Formula	System	Functional	Remark	Result
Au(100) + 17.8 S/nm² (adsorbed on the bare surface)	reaction H2S(g) → S(surface) + H2(g), 1.34 nm² supercell	RPBE//r2SCAN+rVV10	r2SCAN+rVV10 missed its lab check; a rebuilt layer, which a real surface needn't reach	average reaction energy from zero to this coverage 0.17 eV
the gas-phase ligand exchange Ti(CH3)2Cp2 + Si2H6 → TiH(CH3)Cp2 + CH3SiH2SiH3	-	PW6B95-D3(BJ)//ωB97X-D3(BJ)	not checked against measurements	298 K activation enthalpy for the singlet channel measured from the separated-reactant asymptote 101.2 kJ/mol